- Hf₂ZnN in #166, -1.2% biaxial strain in the (0001) plane: optB86b-vdW electronic density of states near the Fermi level (within about 0.2 eV) 0.436 states/eV per atom, total energy per atom referenced to zero strain 4.087 meV per atom, direction-averaged in-plane stress σip (positive for tension) -3.396 GPa